Task: estimate the RPBE ΔSCF on r2SCAN+rVV10 geometries result for a surface Cu atom (bonded to 9 Cu, and to Si of the adsorbate; level with the adsorbate-free surface's top heavy atom) beside intact adsorbed SiCl3 on bare Cu(111) (coverage 1.14 per nm²) (remark: its lab check passed, but had no case like this).
Answer: BE(Cu 2p3/2) relative to the Fermi edge with single-line experimental calibration 933.23 eV and XPS chemical shift of Cu 2p3/2 from the substrate component 0.42 eV